r2SCAN predicts that tetragonal intermetallic Au2PdAl (P4/mmm) has an average Au Bader charge of -0.68 e, an average Pd Bader charge of -0.35 e and an average Al Bader charge of 1.70 e.

r²SCAN+U shifted to the HSE06 gap predicts that orthorhombic Cl3 F1 Ni1 Tl2 (Immm) has a n∞ of 2.02, an optical dielectric constant of 4.09, an index of refraction at 589 nm of 2.09, a static electronic birefringence of 0.053, a 589 nm birefringence of 0.058 and an Abbe value of 21.

r2SCAN predicts that monoclinic Ca1 O11 P2 Ta2 (C2/c) has a conduction-band effective mass at 2° from the c axis of 0.67 mₑ, an electron effective mass along the b axis of 22 mₑ and a conduction-band effective mass 2° off the bc-plane normal of 28 mₑ.

r2SCAN predicts that hexagonal C2 Sb1 Zr3 (P63/mmc) has an absorptive part of the interband relative permittivity at 3 eV of 11 and an absorptive part of the interband relative permittivity at 5 eV of 9.0.